First-principles data

Crystal	Case	Theory	Remark	Cobalt 2p3/2 core-electron binding energy shift (ΔCEBE) from the same level in the substrate [eV]
adsorbate-free Co (0001) facet	surface Co atom (bonded to 9 Co, and to Ga of the adsorbate; level with the adsorbate-free surface's top heavy atom; one of 3 alike) beside the adsorbed product of the step GaMe3 → GaMe2* + Me*, 1.19 nm⁻² coverage	PBEsol ΔSCF on r²SCAN+rVV10 geometries	its lab check passed, but had no case like this; the product may have lower forms; about the mean of a spin-split line	-0.12